Computed values

NaFrBr₂ (space group P4/nmm) by r2SCAN+rVV10 => hole mass (in the ab plane) 1.2 m_e, hole mass (along c) 21 m_e
Au₄Mg₂YCa (space group R3̄m) by r²SCAN => nearest neighbours (Mg–Au) 2.95 Å, nearest neighbours (Y–Au) 2.95 Å, nearest neighbours (Ca–Au) 3.00 Å
AlZn₂Rh₄Hf (space group P4/mmm) by r²SCAN => colour CIELAB (L*) 76, colour CIELAB (a*) -3, colour CIELAB (b*) 2, colour CIELAB (C*) 4
Cu₈Ni (space group I4/mmm) by r²SCAN => shear modulus 62.8 GPa, Young's modulus 168 GPa, Poisson ratio 0.34, density 9.26 g/cm³, hydrostatic bulk modulus 171 GPa, universal anisotropy index 1.8
YAgAu2Zn2 (space group P-3m1) by r²SCAN => energy of formation -0.51 eV per atom
AgH₂I₃ (space group P1̄) by r2SCAN+rVV10 => mean Bader basin volume (Ag) 24.0 Å³, mean Bader basin volume (H) 6.4 Å³, mean Bader basin volume (I) 45.1 Å³
ZnRhBa (space group P6̄m2) by r²SCAN => wavelength (dip in reflectance) 460 nm, reflectance (dip in reflectance) 48 %
RbCs₄Cl₅ (space group I4/mmm) by r2SCAN+rVV10 shifted to the HSE06 gap => refractive index at long wavelengths 1.57, electronic permittivity 2.47, refractive index at 589 nm 1.59, birefringence at long wavelengths 0.000, birefringence at 589 nm 0.000, Abbe number 49
PuFeAc₂O₈ (space group P1̄) by r2SCAN+U => electron density of states mass 1.8 m_e, effective density of conduction states at 300 K 6.1e+19 per cm³, distance to the next conduction band of its spin 0.26 eV, distance to the conduction bottom of the other spin 0.25 eV, hole mass 6.6 m_e, hole density of states mass 5.2 m_e
MoTl₂CsBr₈ (space group P2/m) by HSE06 => sizes of the largest moments within atomic spheres (Mo) 1.95 μB, sizes of the largest moments within atomic spheres (Tl) 0.18 μB
Fe₃MnSr₄O₁₂ (space group Im3̄m) by r2SCAN+U => magnetisation 0.77 T, spin polarisation at Fermi level 35 %
C₁₀H₁₆Cl₄Se (space group C2/c) by r2SCAN+rVV10 => mean Bader charge (C) 0.00 e, mean Bader charge (H) 0.05 e, mean Bader charge (Se) 0.81 e, mean Bader charge (Cl) -0.40 e